formula & system & functional & remark & oxygen K-edge absorption threshold shift ΔE relative to the same atom in the absence of the defect [eV] & O K-edge XAS centroid shift vs. the same atom in the defect-free structure [eV] \\
\hline
InGaZnO$_{4}$ in the amorphous state & O atom (neighbours Ga at 1.84 Å (which has 4 O), In at 2.06 Å (4 O), In at 2.22 Å (6 O); 2.46 Å from the defect) at an O vacancy (charge +2; the missing O was bonded to 2 In and 1 Ga; nearest metals Ga at 2.1 Å, In at 2.5 Å, In at 2.5 Å, Ga at 2.6 Å and Ga at 3.3 Å) & r²SCAN with half a core hole & such values missed their lab check; a learned potential made the glass & -0.50 & -0.08 \\